the reaction CH3CH2CH2* → CH3CHCH2* + H* on Mo(111) by RPBE//rev-vdW-DF2 (remark: not checked against measurements) -> reaction energy with each species adsorbed separately -0.18 eV
reaction Al(CH3CH(CH2)CH3)3Cl* + Ti(N(CH3)2)2Cl* → Ti(CH3CH(CH2)CH3)(N(CH3)2)2Cl* + Al(CH3CH(CH2)CH3)2Cl* on Al-terminated Al3Ti(110) by RPBE//rev-vdW-DF2 (remark: this method puts whole depositions too far uphill) -> reaction energy with each species adsorbed separately 0.72 eV
a-SiO2 with a surface OH coverage of 4.1 per nm², reaction WF6 → WF5* + F* at a full inhibitor layer of (dimethylamino)trimethylsilane (bound by SiMe3(NMe2) + H* → SiC3H9* + C2H7N; 2.8 per nm²), less one molecule per cell,, supercell area of 1.45 nm² by HSE06-D3(BJ)//r2SCAN+rVV10 (remark: not checked against measurements; one patch of a glass that a learned potential made; the slab has a lower form) -> E(adsorbed products) − E(separated reactants) -0.61 eV
reaction Co(acac)3* → Co(acac)2* + acac* on Co/Si-terminated CoSi(100), acac: acetylacetonate by RPBE//rev-vdW-DF2 (remark: this method puts whole depositions too far uphill) -> reaction energy with each species adsorbed separately -1.17 eV
the reaction Ru(cyclo[C(C(CH3)2)CHCHC(CH3)CHCH])(chd)* → Ru(chd)* + cyclo[C(C(CH3)2)CHCHC(CH3)CHCH]* on Ru(0001), chd: 1,3-cyclohexadiene by r2SCAN+rVV10//rev-vdW-DF2 (remark: this method puts whole depositions too far uphill; a bond is so stretched that an adsorbate may be little more than its pieces) -> reaction energy with each species adsorbed separately -1.06 eV
AlN(10-10) surface passivated with one fluorine atom on every top-layer aluminum and one hydrogen atom on every top-layer nitrogen, etch step *AlF + *NH + HCl(g) → *AlF-Cl + *NH-H (HCl splitting its H-Cl bond over AlF and NH), in-plane cell area of 0.93 nm² by rev-vdW-DF2//r2SCAN+rVV10 (remark: not checked against measurements; other bonds change too) -> reaction energy from separated reactants to product at the most favorable site found 1.42 eV
reaction AlH(acac)* → Al(acac)* + H* on Co(0001), acac: acetylacetonate by RPBE//rev-vdW-DF2 (remark: this method puts whole depositions too far uphill) -> reaction energy with each species adsorbed separately -0.10 eV
the reaction CF2* → CF* + F* on Ir(111) by RPBE//rev-vdW-DF2 (remark: not checked against measurements) -> reaction energy with each species adsorbed separately -0.56 eV
the reaction cyclo[CH(SiCl3)CHCHCHCH]* → (Cp)* + SiCl3* on Si-terminated MnP-type RhSi(011) (axes b < a < c) by rev-vdW-DF2 (remark: not checked against measurements) -> reaction energy with each species adsorbed separately -0.32 eV
Ir(CO)2* → Ir(CO)* + CO* step on the Si-terminated IrSi(011) surface, indexed with b < a < c by optB88-vdW//rev-vdW-DF2 (remark: this method puts whole depositions too far uphill) -> reaction energy with each species adsorbed separately 0.49 eV
m-ZrO2(-111) hydroxylated with 4.5 bridging OH nm⁻², reaction Hacac → acac* + H* (by O-H scission; Hacac = acetylacetone (enol)), supercell area of 1.33 nm² by rev-vdW-DF2//r2SCAN+rVV10 (remark: not checked against measurements) -> E(adsorbed products) − E(separated reactants) -1.38 eV
reaction Ni(Me-amd)* → Ni* + Me-amd* on Al/Ni-terminated NiAl(110) precovered with 12.8 Al per nm², 0.94 nm² cell, Me-amd: N,N'-dimethylacetamidinate by optB88-vdW//rev-vdW-DF2 (remark: this method puts whole depositions too far uphill) -> reaction energy with each species adsorbed separately -0.35 eV
Si(110) surface with all other surface sites capped by H, reaction GeH2(g) → GeH2* (addition to dangling bonds; the Ge atom bridges the two sites) at two bonded surface atoms (bare Ge and bare Ge), surface supercell of 1.25 nm² by rev-vdW-DF2//r2SCAN+rVV10 (remark: not checked against measurements) -> reaction energy from separated reactants to product -1.88 eV
the reaction Mo(NH2)Cl2* → MoCl2* + NH2* on Mo/N-terminated β-Mo2N(001) by rev-vdW-DF2 (remark: this method puts whole depositions too far uphill) -> reaction energy with each species adsorbed separately 0.16 eV
reaction Ti(CH3CH(CH3)O)4(NH2)* → Ti(CH3CH(CH3)O)4(NH)* + H* on N/Ti-terminated TiN(100) by rev-vdW-DF2 (remark: this method puts whole depositions too far uphill) -> reaction energy with each species adsorbed separately 0.99 eV
CCHCHCCHCHC* → CCHCHCCHCC* + H* on Rh(211) by RPBE//rev-vdW-DF2 (remark: not checked against measurements) -> reaction energy with each species adsorbed separately 0.77 eV